Computed values

Task: estimate the r²SCAN+rVV10 with HSE06 band edges result for barium zirconate (110) grown on Cu2CdSiTe4(001), fit 2.
Answer: valence band offset ΔEv (positive if lower in Cu2CdSiTe4) -2.91 eV and conduction band offset ΔEc (positive if lower in Cu2CdSiTe4) 0.634 eV

Q: What does r²SCAN+rVV10 with HSE06 band edges give for hafnium disulfide (0001) grown on gallium fluoride (0001)?
A: The valence band offset ΔEv (positive if lower in GaF3) is 6.61 eV and the conduction band offset ΔEc (positive if lower in GaF3) is 0.693 eV.